crystal  system  method  ionization energy [eV]
CdCl$_{2}$  atomically thin sheet, double layer, interlayer rotation 180°, Cl–Cl eclipsed across the interface  HSE03  8.77